Simulation summary

Within HSE06 hybrid DFT, BaCuInZn [No. 160] is found to have a lowest optical phonon at the zone centre (negative if imaginary) of 57.80 cm⁻¹. hexagonal Pd2Ge [P-62m] (+2% biaxial strain in the (0001) plane) was studied in SOGGA11, where its volume equals 15.7 Å³ per atom. CaTi2Cu3 [P4/mmm] was studied in DFT (PBEsol), where its lowest optical phonon at the zone centre (negative if imaginary) equals 85.15 cm⁻¹. Cd2O8Sn3 [No. 12] was studied in HSE06 hybrid DFT, where its theoretical smallest direct gap equals 2.924 eV, its shear modulus (Hill average) equals 39.78 GPa, its Young's modulus (Hill average) equals 107.5 GPa, its Poisson's ratio (Hill average) equals 0.351, its longitudinal speed of sound in a polycrystal equals 5.105 km/s and its transverse speed of sound in a polycrystal equals 2.448 km/s.